With DFT (PBEsol), we obtain for Cs₂NaAlCl₆ (space group Fm3̄m) a mass per unit volume of 3.308 g cm⁻³, an average nearest-neighbor distance of 2.634 Å, a cell parameter a of 10.20 Å and a ⟨dNN⟩ (Al site, 6-fold coordination) of 2.337 Å. With DFT (PBEsol), we obtain for HfTa₃Si₄ (space group Pmmm) (at 10 GPa) a cell parameter a of 3.548 Å, a b lattice parameter of 4.534 Å, a lattice parameter c of 7.440 Å, a mass per unit volume of 11.57 g cm⁻³, an average nearest-neighbor distance of 2.563 Å and a shortest Hf–X distance (X in the first shell) of 2.591 Å. Calculations on Al₇PAs₅Sb (space group R3m) with PET-OMAD-S (machine-learned potential) yield an atomic volume of 23.3 Å³ per atom. Calculations on Ba2OTe (space group R-3m) with HSE06@PBE yield a calculated lowest direct bandgap of 2.368 eV. Measurements on Ba2OTe (P4/nmm) find an optical gap of 3.0 eV (approximate value). Calculations on Ga3AlP4 (space group P3m1) with DFT-LDA yield a harmonic average of the effective mass of holes over crystal directions of 0.281 m_e. With DFT (PBEsol), we obtain for LiInO2 (space group R-3m) (+1.5% uniaxial strain along [0001]) a strain-induced change in total energy of 0.795 meV per atom and an applied uniaxial stress (σ > 0 for tension) of 1.959 GPa. With r2SCAN meta-GGA, we obtain for Zr₃Sn (space group Fm3̄m) (+3% uniaxial strain along [111]) a density of states within about 0.2 eV of the Fermi energy of 1.516 states/eV per atom, a Fermi velocity averaged over the Fermi surface of 2.161 10⁵ m/s, a strain-induced change in total energy of 7.605 meV per atom and an applied uniaxial stress (σ > 0 for tension) of 3.683 GPa. Calculations on BaSrGe2O6 (space group P4/mmm) with DFT (PBE) yield an elastic constant C44 of 136.3 GPa, a VRH Poisson's ratio of 0.202, a polycrystalline longitudinal elastic wave velocity vl of 6.721 km/s, a transverse acoustic velocity vT in polycrystalline form of 4.105 km/s and a Debye temperature from elastic constants of 590.2 K. With DFT (PBE), we obtain for B₇N₄P₃ (space group R3m) (-1.5% biaxial strain in the (0001) plane) a density of states within about 0.4 eV of the Fermi energy of 0.057 states/eV per atom. Calculations on BaSrTi2O6 (space group Pm) (at 2 GPa) with DFT (PBE) yield a calculated band-gap energy of 2.14 eV. In the lab, Ba0.5Sr0.5TiO3 (alloy, Pm-3m) shows an optical gap of 3.2 eV (film, spin-coated at 8000 rpm on Si, annealed at 850 C, Tauc plot from reflectance). Calculations on YInGa₄Al₂N₈ (space group Pm) (-1.2% uniaxial strain along [100]) with DFT (PBE) yield a harmonic average of the effective mass of holes over crystal directions of 0.874 m_e. Calculations on Ga₂AlBP₄ (space group Pm) with DFT (PBEsol) yield an E_form of -0.30 eV per atom.